r2SCAN+rVV10 run on Br6GaHo (C2/m, No. 12) finished: V/N = 33 Å³/atom
diffusion Monte Carlo on cohesion (with LDA's fixed nodes, against r2SCAN+rVV10) run on P3O6F3 (R3m) finished: cohesive energy correction ΔE_coh from diffusion quantum Monte Carlo = -0.10 eV atom⁻¹
DFT-r2SCAN run on B22Rh9Sc6Y4Zr4 (P6/mmm, No. 191) finished: V/N = 12 Å³/atom
r2SCAN+U run on Fe2LiO4Rb (P-62c, No. 190) finished: V/N = 16 Å³/atom